Calculated properties

r2SCAN+rVV10 run on Sn₃Bi₄Te₄ (R-3m, no. 166) finished: volume = 33.0 Å³/atom